First-principles data

1. α-quartz silica [P3221], complex of a B substitutional on Si and the H interstitial, charge +1, spin 1/2, about C1 symmetry, nucleus: O with 1 B at 1.41 Å and 1 Si at 1.65 Å, 2.24 Å from the atom with the most spin: DD-PBE0 on HSE06 geometries (remark: HSE06, which gave the structure, may spread the hole too far) ¹⁷O Fermi contact term -29.7 MHz, A_dip(¹⁷O) (A∥ = A_iso + 2A_dip) -45.1 MHz, electric quadrupole interaction constant eQV_zz/h of O-17 6.78 MHz, integrated spin magnetization in the atom's Voronoi volume 0.257 electrons
2. HfO2 [Pca21], Si on Hf's site, charge +1, spin 1/2, about C1 symmetry, nucleus: O with 3 Hf at 2.00 to 2.22 Å, 2.84 Å from the atom with the most spin: HSE (remark: the electron may be partly the host's own) ¹⁷O Fermi contact term -5.50 MHz, A_dip(¹⁷O) (A∥ = A_iso + 2A_dip) -4.74 MHz, electric quadrupole interaction constant eQV_zz/h of O-17 1.81 MHz, asymmetry parameter of the electric-field-gradient (EFG) tensor 0.40, integrated spin magnetization in the atom's Voronoi volume 0.026 electrons, PAW-sphere s spin population of the atom 0.001 electrons